[PBEsol on HSE06 geometries] A-La2O3, Y-for-La substitution complexed with the O vacancy, defect charge +1, S = 1/2, O position (6 × La, d_avg = 2.73 Å), ~Cs point symmetry: net spin on all the La atoms = 0.63 electrons, net spin on all the O atoms = 0.27 electrons, net spin on all the Y atoms = 0.11 electrons